Calculated properties

Q: What does r²SCAN give for Ba(AsF3)(AsF6)2 [P212121]?
A: The F 2p PDOS per atom integrated over occupied states is 5.6 and the centroid of the occupied F 2p PDOS (E_VBM = 0) is -2.56 eV.

Task: estimate the r²SCAN+U result for triclinic Er2Cu(SO4)2(TeO3)2 [P-1].
Answer: Er 5d PDOS per atom integrated over occupied states 1.1, centroid of the occupied Er 5d PDOS (E_VBM = 0) -3.66 eV, Cu 3d PDOS per atom integrated over occupied states 9.2, centroid of the occupied Cu 3d PDOS (E_VBM = 0) -2.91 eV, Te 5s PDOS per atom integrated over occupied states 1.4 and centroid of the occupied Te 5s PDOS (E_VBM = 0) -7.83 eV

Q: What does r²SCAN give for La2Ir4GaGe3 [P-4m2]?
A: The Ga 4s PDOS per atom integrated over occupied states is 1.2, the Ga 4s-band center vs. EF (occupied states) is -6.92 eV, the Ga 4p PDOS per atom integrated over occupied states is 2.0, the Ga 4p-band center vs. EF (occupied states) is -3.82 eV, the Ge 4s PDOS per atom integrated over occupied states is 1.3 and the Ge 4s-band center vs. EF (occupied states) is -9.46 eV.

Task: estimate the r²SCAN result for K5SbO4F2 [Amm2].
Answer: O 2p PDOS per atom integrated over occupied states 5.2, centroid of the occupied O 2p PDOS (E_VBM = 0) -0.90 eV, F 2p PDOS per atom integrated over occupied states 5.8 and centroid of the occupied F 2p PDOS (E_VBM = 0) -1.62 eV

Q: What does r²SCAN give for hexagonal Zr2CrFe3 [P63/mmc]?
A: The Zr 4d PDOS per atom integrated over occupied states is 3.2, the Zr 4d-band center vs. EF (occupied states) is -2.00 eV, the Cr 3d PDOS per atom integrated over occupied states is 5.1, the Cr 3d-band center vs. EF (occupied states) is -1.97 eV, the Fe 3d PDOS per atom integrated over occupied states is 6.7 and the Fe 3d-band center vs. EF (occupied states) is -2.44 eV.

Q: What does r²SCAN give for hexagonal yttrium trifluoride (YF3) [P63/mmc]?
A: The Y 4d PDOS per atom integrated over occupied states is 0.9, the centroid of the occupied Y 4d PDOS (E_VBM = 0) is -2.73 eV, the F 2p PDOS per atom integrated over occupied states is 5.6 and the centroid of the occupied F 2p PDOS (E_VBM = 0) is -1.82 eV.

Q: What does r²SCAN give for tetragonal Sc5Pt4Al [P4/mmm]?
A: The Sc 3d PDOS per atom integrated over occupied states is 1.8, the Sc 3d-band center vs. EF (occupied states) is -2.83 eV, the Pt 5d PDOS per atom integrated over occupied states is 9.0, the Pt 5d-band center vs. EF (occupied states) is -3.80 eV, the Al 3p PDOS per atom integrated over occupied states is 2.5 and the Al 3p-band center vs. EF (occupied states) is -2.60 eV.

Q: What does r²SCAN give for monoclinic Co4Al13 [C2/m]?
A: The Co 3d PDOS per atom integrated over occupied states is 8.1, the Co 3d-band center vs. EF (occupied states) is -2.27 eV, the Al 3p PDOS per atom integrated over occupied states is 2.2 and the Al 3p-band center vs. EF (occupied states) is -4.53 eV.

Task: estimate the r²SCAN+U result for tetragonal Rb2NaPuOF5 [I4mm].
Answer: Rb 4p PDOS per atom integrated over occupied states 5.9, centroid of the occupied Rb 4p PDOS (E_VBM = 0) -10.08 eV, Pu 6d PDOS per atom integrated over occupied states 1.3, centroid of the occupied Pu 6d PDOS (E_VBM = 0) -4.06 eV, Pu 5f PDOS per atom integrated over occupied states 4.8 and centroid of the occupied Pu 5f PDOS (E_VBM = 0) -0.95 eV

Task: estimate the r²SCAN result for V2MnB2 [Immm].
Answer: V 3d PDOS per atom integrated over occupied states 3.9, V 3d-band center vs. EF (occupied states) -2.31 eV, Mn 3d PDOS per atom integrated over occupied states 5.8, Mn 3d-band center vs. EF (occupied states) -2.67 eV, B 2p PDOS per atom integrated over occupied states 2.7 and B 2p-band center vs. EF (occupied states) -4.20 eV

Q: What does r²SCAN+rVV10 give for C6H16N2O10Te2V2 [P-1]?
A: The C 2p PDOS per atom integrated over occupied states is 3.0, the centroid of the occupied C 2p PDOS (E_VBM = 0) is -4.39 eV, the O 2p PDOS per atom integrated over occupied states is 4.9, the centroid of the occupied O 2p PDOS (E_VBM = 0) is -2.23 eV, the Te 5s PDOS per atom integrated over occupied states is 1.4 and the centroid of the occupied Te 5s PDOS (E_VBM = 0) is -7.53 eV.

Task: estimate the r²SCAN result for CaAu2Zn2Ga2 [R-3m].
Answer: Ga 4p PDOS per atom integrated over occupied states 2.9 and Ga 4p-band center vs. EF (occupied states) -2.97 eV

Q: What does r²SCAN give for cubic FeSn3Se [Pm-3m]?
A: The Fe 3d PDOS per atom integrated over occupied states is 7.2, the centroid of the occupied Fe 3d PDOS (E_VBM = 0) is -1.32 eV, the Sn 5s PDOS per atom integrated over occupied states is 1.6, the centroid of the occupied Sn 5s PDOS (E_VBM = 0) is -6.69 eV, the Sn 5p PDOS per atom integrated over occupied states is 2.2 and the Se 4p PDOS per atom integrated over occupied states is 4.7.

Task: estimate the r²SCAN result for monoclinic Ba2Sr4Ag [P2/m].
Answer: Ba 5p PDOS per atom integrated over occupied states 6.0, Ba 5p-band center vs. EF (occupied states) -14.84 eV, Ag 4d PDOS per atom integrated over occupied states 9.9 and Ag 4d-band center vs. EF (occupied states) -5.27 eV

Task: estimate the r²SCAN result for cubic K2LiZnF6 [Fm-3m].
Answer: K 3p PDOS per atom integrated over occupied states 6.0, K 3p-band center vs. EF (occupied states) -9.64 eV, Zn 3d PDOS per atom integrated over occupied states 9.7, Zn 3d-band center vs. EF (occupied states) -4.59 eV, F 2p PDOS per atom integrated over occupied states 5.7 and F 2p-band center vs. EF (occupied states) -1.78 eV

Task: estimate the r²SCAN+rVV10 result for ZnTc2O8 [P-3m1].
Answer: Zn 3d PDOS per atom integrated over occupied states 9.9, centroid of the occupied Zn 3d PDOS (E_VBM = 0) -3.55 eV, Tc 4d PDOS per atom integrated over occupied states 4.2, centroid of the occupied Tc 4d PDOS (E_VBM = 0) -4.36 eV, O 2p PDOS per atom integrated over occupied states 4.7 and centroid of the occupied O 2p PDOS (E_VBM = 0) -2.01 eV

Task: estimate the r²SCAN result for hexagonal Gd4NS3Cl3 [P63mc].
Answer: S 3p PDOS per atom integrated over occupied states 4.7, centroid of the occupied S 3p PDOS (E_VBM = 0) -1.46 eV, Cl 3p PDOS per atom integrated over occupied states 5.4 and centroid of the occupied Cl 3p PDOS (E_VBM = 0) -3.48 eV

Task: estimate the r²SCAN result for SrPd2In [Pmma].
Answer: Pd 4d PDOS per atom integrated over occupied states 9.5, Pd 4d-band center vs. EF (occupied states) -2.69 eV, In 5s PDOS per atom integrated over occupied states 1.4, In 5s-band center vs. EF (occupied states) -5.48 eV, In 5p PDOS per atom integrated over occupied states 2.3 and In 5p-band center vs. EF (occupied states) -2.09 eV

Q: What does r²SCAN+U give for orthorhombic CaMg14NiO16 [Pmmm]?
A: The Ni 3d PDOS per atom integrated over occupied states is 8.2, the centroid of the occupied Ni 3d PDOS (E_VBM = 0) is -2.51 eV, the O 2p PDOS per atom integrated over occupied states is 5.5 and the centroid of the occupied O 2p PDOS (E_VBM = 0) is -2.49 eV.

Task: estimate the r²SCAN result for orthorhombic Ti3Nb3B4 [Amm2].
Answer: Ti 3d PDOS per atom integrated over occupied states 2.8, Ti 3d-band center vs. EF (occupied states) -1.46 eV, Nb 4d PDOS per atom integrated over occupied states 4.2, Nb 4d-band center vs. EF (occupied states) -2.28 eV, B 2p PDOS per atom integrated over occupied states 2.6 and B 2p-band center vs. EF (occupied states) -2.98 eV

Q: What does r²SCAN give for Nd3Rh4Ge13 [Pm-3n]?
A: The Nd 5d PDOS per atom integrated over occupied states is 2.3, the Nd 5d-band center vs. EF (occupied states) is -3.40 eV, the Rh 4d PDOS per atom integrated over occupied states is 8.3, the Rh 4d-band center vs. EF (occupied states) is -3.38 eV, the Ge 4s PDOS per atom integrated over occupied states is 1.5 and the Ge 4s-band center vs. EF (occupied states) is -8.47 eV.

Task: estimate the r²SCAN result for triclinic PbPd2Pa2S6 [P-1].
Answer: Pa 5f PDOS per atom integrated over occupied states 1.7, centroid of the occupied Pa 5f PDOS (E_VBM = 0) -1.61 eV, S 3p PDOS per atom integrated over occupied states 4.4 and centroid of the occupied S 3p PDOS (E_VBM = 0) -3.27 eV

Task: estimate the r²SCAN result for rhombohedral Hf3Rh4Ag [R-3m].
Answer: Hf 5d PDOS per atom integrated over occupied states 2.8, Hf 5d-band center vs. EF (occupied states) -3.38 eV, Rh 4d PDOS per atom integrated over occupied states 8.3, Rh 4d-band center vs. EF (occupied states) -3.22 eV, Ag 4d PDOS per atom integrated over occupied states 9.7 and Ag 4d-band center vs. EF (occupied states) -5.24 eV

Q: What does r²SCAN give for monoclinic ordered ScSn0.5Ge0.5 [P21/m]?
A: The Ge 4s PDOS per atom integrated over occupied states is 1.4, the Ge 4s-band center vs. EF (occupied states) is -8.85 eV, the Ge 4p PDOS per atom integrated over occupied states is 3.2 and the Ge 4p-band center vs. EF (occupied states) is -2.85 eV.

Task: estimate the r²SCAN result for orthorhombic La5Sn2Si2 [Cmce].
Answer: Sn 5p PDOS per atom integrated over occupied states 2.9, Sn 5p-band center vs. EF (occupied states) -1.40 eV, Si 3p PDOS per atom integrated over occupied states 3.0 and Si 3p-band center vs. EF (occupied states) -1.99 eV

Q: What does r²SCAN give for rhombohedral Cr2RuN [R3m]?
A: The Cr 3d PDOS per atom integrated over occupied states is 4.8, the Cr 3d-band center vs. EF (occupied states) is -2.63 eV, the Ru 4d PDOS per atom integrated over occupied states is 7.2, the Ru 4d-band center vs. EF (occupied states) is -2.76 eV, the N 2p PDOS per atom integrated over occupied states is 4.1 and the N 2p-band center vs. EF (occupied states) is -5.92 eV.

Q: What does r²SCAN+rVV10 give for monoclinic C14H12Br2O6Zn [C2/c]?
A: The Zn 3d PDOS per atom integrated over occupied states is 10, the centroid of the occupied Zn 3d PDOS (E_VBM = 0) is -4.33 eV, the H 1s PDOS per atom integrated over occupied states is 0.6, the centroid of the occupied H 1s PDOS (E_VBM = 0) is -5.88 eV, the C 2p PDOS per atom integrated over occupied states is 2.7 and the centroid of the occupied C 2p PDOS (E_VBM = 0) is -4.43 eV.

Q: What does r²SCAN give for monoclinic La2CuS4 [P21/m]?
A: The La 5d PDOS per atom integrated over occupied states is 1.8, the La 4f PDOS per atom integrated over occupied states is 0.2, the La 4f-band center vs. EF (occupied states) is -2.21 eV, the Cu 3d PDOS per atom integrated over occupied states is 9.6, the Cu 3d-band center vs. EF (occupied states) is -2.80 eV and the S 3p PDOS per atom integrated over occupied states is 4.6.

Q: What does r²SCAN+U give for orthorhombic BiCoFeO5 [Pbam]?
A: The Fe 3d PDOS per atom integrated over occupied states is 5.7, the Fe 3d-band center vs. EF (occupied states) is -5.77 eV, the O 2p PDOS per atom integrated over occupied states is 5.0 and the O 2p-band center vs. EF (occupied states) is -3.40 eV.

Q: What does r²SCAN+rVV10 give for Cs3KAu2Bi2 [Pm]?
A: The Cs 5p PDOS per atom integrated over occupied states is 6.0, the centroid of the occupied Cs 5p PDOS (E_VBM = 0) is -9.77 eV, the K 3p PDOS per atom integrated over occupied states is 6.0, the centroid of the occupied K 3p PDOS (E_VBM = 0) is -15.16 eV, the Au 5d PDOS per atom integrated over occupied states is 9.8 and the centroid of the occupied Au 5d PDOS (E_VBM = 0) is -3.70 eV.

Q: What does r²SCAN+rVV10 give for rhombohedral CsBiZn2Br8 [R-3]?
A: The Cs 5p PDOS per atom integrated over occupied states is 6.0, the centroid of the occupied Cs 5p PDOS (E_VBM = 0) is -6.72 eV, the Bi 6s PDOS per atom integrated over occupied states is 2.0, the centroid of the occupied Bi 6s PDOS (E_VBM = 0) is -9.88 eV, the Bi 6p PDOS per atom integrated over occupied states is 2.0 and the Zn 3d PDOS per atom integrated over occupied states is 10.

Task: estimate the r²SCAN result for orthorhombic Pb2GaSbS5 [Cmc21].
Answer: Pb 6s PDOS per atom integrated over occupied states 1.9, centroid of the occupied Pb 6s PDOS (E_VBM = 0) -6.98 eV, Pb 6p PDOS per atom integrated over occupied states 1.5, Ga 4s PDOS per atom integrated over occupied states 1.0, centroid of the occupied Ga 4s PDOS (E_VBM = 0) -7.66 eV and Ga 4p PDOS per atom integrated over occupied states 1.7